* ReB2 (R-3m): PBEsol (remark: doubtful) cell length c 20.93 Å
* hexagonal YAgSn (P6₃mc, no. 186): PBEsol (ρλ)_c 117.1 10⁻¹⁶ Ω m²
* tetragonal MgZn₂O₃ (I4̄m2, no. 119), +4.5% uniaxial strain along [001]: PBEsol hole effective mass m_h* harmonically averaged over directions 0.667 m_e, Hill-averaged shear modulus G_H 40.15 GPa, polycrystalline Young's modulus (Hill) 109.4 GPa, single-crystal elastic constant C11 210.9 GPa, single-crystal elastic constant C12 64.46 GPa
* tetragonal InAlSb₂ (P4̄m2, no. 115): PBEsol V/N 31.8 Å³/atom
* CsK2Sb (Fm-3m): PBEsol minimum optical phonon frequency ω_min at the Γ point (imaginary modes negative) 50.17 cm^-1
* rhombohedral Ba₂N (R3̄m, no. 166), +2% biaxial strain in the (0001) plane: PBEsol minimum optical phonon frequency ω_min at the Γ point (imaginary modes negative) 58.73 cm^-1
* trigonal CuNiAl₃ (P3m1, no. 156): PBEsol (ρλ)_ab 13.09 10⁻¹⁶ Ω m², (ρλ)_c 18.09 10⁻¹⁶ Ω m², Poisson's ratio ν_H in the Hill approximation 0.225, longitudinal sound velocity v_l (polycrystalline) 7.142 km/s, aggregate shear-wave velocity V_S 4.256 km/s, elastic Debye temperature θ_D 582.8 K
* zinc-blende SiGe: GFN1-xTB (tight binding) electron effective mass m* 0.30 m_e